Computed values

crystal	space group	method	result
F6 Ga2 Si1	Pnnm	r²SCAN	energy separation ΔE to the next valence band 0.00 eV
Cs4 F2 Se1	Cmcm	r²SCAN+rVV10	Se-site V<sub>zz</sub> -6.40 ×10²¹ V/m²; η<sub>Q</sub>(Se) 0.00; F-site V<sub>zz</sub> -0.70 ×10²¹ V/m²; η<sub>Q</sub>(F) 0.96
Ga2 Th1	I4<sub>1</sub>/amd	r²SCAN	average Bader volume of Th 24.9 Å³; average Bader volume of Ga 20.8 Å³
Ce2Ni12P7	P-6	r²SCAN	net magnetization 0.1 Bohr magnetons per atom
Ag1 Sr4 Zn3	Pmm2	r²SCAN	Ag-site V<sub>zz</sub> -6.40 ×10²¹ V/m²; η<sub>Q</sub>(Ag) 0.95
iron platinum	Pmma	r²SCAN	⟨q<sub>Bader</sub>⟩(Fe) 0.82 e; ⟨q<sub>Bader</sub>⟩(Pt) -0.82 e
Co6 Mo1 V1	P-6m2	r²SCAN	reflectivity at 450 nm 71 %; reflectivity at 550 nm 71 %; reflectivity at 633 nm 70 %; reflectivity at 650 nm 70 %
As3 Ca3 Sr2	P6<sub>3</sub>/mcm	r²SCAN+rVV10	nearest-neighbour bond length d(Ca–As) 2.93 Å; nearest-neighbour bond length d(Sr–As) 3.21 Å
Pd2Cu2Zn3	C2/m	r²SCAN	Cu quadrupolar coupling magnitude 9.93 MHz; highest nuclear quadrupole resonance frequency of copper 5.44 MHz
Al2 La3 Ni2	Pbcm	r²SCAN	Ni-site V<sub>zz</sub> 8.20 ×10²¹ V/m²; η<sub>Q</sub>(Ni) 0.12; Ni quadrupolar coupling magnitude 32.1 MHz; highest nuclear quadrupole resonance frequency of nickel 16.1 MHz
Ni1 Ru1 Sb2 Zr2	I-42d	r²SCAN	rate of change of the band gap with pressure -1.8 meV/GPa; theoretical V(dE_g/dV) 0.25 eV; theoretical V(∂E<sub>g</sub>^dir/∂V) 0.19 eV; bulk modulus of elasticity 142 GPa
PbCl2-type europium(II) chloride	-	r²SCAN+rVV10	second-order elastic constant C<sub>44</sub> 12.6 GPa; second-order elastic constant C<sub>55</sub> 16.1 GPa; second-order elastic constant C<sub>66</sub> 28.0 GPa
Ag2 F6 Mg1 Ni1	Fm-3m	r²SCAN+U	electron effective mass 0.48 m_0
Mo2 V7	C2/m	r²SCAN	second-order elastic constant C<sub>44</sub> 20.3 GPa; second-order elastic constant C<sub>55</sub> 44.9 GPa; second-order elastic constant C<sub>66</sub> 25.2 GPa; second-order elastic constant C<sub>15</sub> 30.1 GPa; second-order elastic constant C<sub>25</sub> 0.3 GPa; second-order elastic constant C<sub>35</sub> -27.6 GPa
P2 Ta1 Ti2	P4/mbm	r²SCAN	density of states at the Fermi energy including spin-orbit interaction 0.53 per eV per atom; cohesive energy E<sub>c</sub> including the spin-orbit interaction 5.79 eV per atom
Cl3 Cs2 I1 Pt1	Amm2	r²SCAN+rVV10	average Bader volume of Cs 37.7 Å³; average Bader volume of Pt 28.1 Å³; average Bader volume of I 49.0 Å³; average Bader volume of Cl 31.2 Å³
La2MgPt2Al3	Cm	r²SCAN	density of states at the Fermi energy including spin-orbit interaction 0.74 per eV per atom; cohesive energy E<sub>c</sub> including the spin-orbit interaction 4.73 eV per atom
SrBi5	Cmmm	r²SCAN+rVV10	interband imaginary permittivity ε″ at 0.5 eV 116; interband imaginary permittivity ε″ at 0.75 eV 95; interband imaginary permittivity ε″ at 1 eV 61; interband imaginary permittivity ε″ at 1.25 eV 45; interband imaginary permittivity ε″ at 1.5 eV 36; interband imaginary permittivity ε″ at 2 eV 27
Ce1 Cs3 O6 Sr2	C2/m	HSE06	theoretical bandgap 0.4 eV
Ca1 Cs1 N3 O6	R3	r²SCAN	energy separation ΔE to the next valence band 0.07 eV
Am1 O6 Sr2 U1	P2<sub>1</sub>/c	r²SCAN+U shifted to the HSE06 gap	zero-frequency electronic refractive index 1.99; ion-clamped dielectric constant 3.95; optical constant n at 589 nm 2.04; birefringence in the long-wavelength limit 0.025; double refraction for 589 nm light 0.026; Abbe number V<sub>d</sub> 20
Au1 Cu1 Zr1	P-6m2	r²SCAN	Zr-site V<sub>zz</sub> 4.13 ×10²¹ V/m²; η<sub>Q</sub>(Zr) 0.00; Zr quadrupolar coupling magnitude 17.6 MHz; highest nuclear quadrupole resonance frequency of zirconium 5.27 MHz; Cu-site V<sub>zz</sub> 6.54 ×10²¹ V/m²; η<sub>Q</sub>(Cu) 0.00
silver titanyl phosphate	C2/c	HSE06	theoretical bandgap 3.1 eV
Hf1 Nb8	C2/m	r²SCAN	electronic density of states at the Fermi level N(E<sub>F</sub>) 1.36 per eV per atom
Mg2Pd3Si	R-3m	r²SCAN	second-order elastic constant C<sub>11</sub> 218 GPa; second-order elastic constant C<sub>12</sub> 82.3 GPa; second-order elastic constant C<sub>13</sub> 81.6 GPa; second-order elastic constant C<sub>33</sub> 253 GPa; second-order elastic constant C<sub>44</sub> 46.5 GPa; second-order elastic constant C<sub>14</sub> 11.3 GPa
As1 In1 Ni2	Pbcm	r²SCAN	mean atomic volume 15 Å^3/atom
O3 Pb1 Tc1	Fd-3m	r²SCAN	oxygen 2p occupation number per atom 4.9; occupied O 2p band center relative to the Fermi level -4.48 eV
N1 Sn1 Te1	P2<sub>1</sub>/c	r²SCAN+rVV10	Sn-site V<sub>zz</sub> -5.64 ×10²¹ V/m²; η<sub>Q</sub>(Sn) 0.04; N-site V<sub>zz</sub> -11.3 ×10²¹ V/m²; η<sub>Q</sub>(N) 0.02; N quadrupolar coupling magnitude 5.59 MHz; highest nuclear quadrupole resonance frequency of nitrogen 4.22 MHz
Ac3 Cs3 O8 Pu1	R-3m	r²SCAN+U	plutonium 6d occupation number per atom 1.4; occupied Pu 6d band centre relative to the VBM -2.77 eV; plutonium 5f occupation number per atom 4.8; occupied Pu 5f band centre relative to the VBM -1.28 eV; oxygen 2p occupation number per atom 4.8; occupied O 2p band centre relative to the VBM -2.08 eV
Ca2NiRh3Sb4	P-4m2	r²SCAN	PDOS(E<sub>F</sub>) of calcium 3d orbitals per eV per atom of Ca 0.33; PDOS(E<sub>F</sub>) of nickel 3d orbitals per eV per atom of Ni 0.77; PDOS(E<sub>F</sub>) of rhodium 4d orbitals per eV per atom of Rh 0.61; PDOS(E<sub>F</sub>) of antimony 5s orbitals per eV per atom of Sb 0.056; PDOS(E<sub>F</sub>) of antimony 5p orbitals per eV per atom of Sb 0.40
C1 Cl1 F3 O3 S1	P2<sub>1</sub>/c	r²SCAN+rVV10	average Bader volume of C 1.8 Å³; average Bader volume of S 5.3 Å³; average Bader volume of Cl 28.3 Å³; average Bader volume of O 16.5 Å³; average Bader volume of F 14.6 Å³
Al6 Ni5 Pt1	Cmmm	r²SCAN	unscreened Drude ħω_p 6.30 eV; lowest bare plasma energy over all polarisations 6.18 eV; lowest plasmon energy ħω_pl 19.33 eV; solar absorptance of an opaque sample 37 %; daylight transmission at 10 nm thickness 40 %; width of the hyperbolic region 0.00 eV